Simulation summary

A (0001) slab of PdAu$_{12}$In$_{6}$ [R$\bar{3}$, #148] (film 8.0 angstroms in thickness) was studied in DFT-PBEsol, where its γ$_{surf}$ equals 0.63 J m-2.